First-principles data

- KCaHgSb [P-43m]: PBEsol calculated VBM–CBM gap 0.95 eV
- monoclinic V4TaZr [Cm]: r²SCAN calculated VBM–CBM gap 0.00 eV
- Si7C5Ge2 [R3m], at 2 GPa: LDA calculated VBM–CBM gap 0.00 eV
- monoclinic AlGa2B2As5 [Cm], -1% biaxial strain in the (010) plane: HSE06 calculated VBM–CBM gap 1.21 eV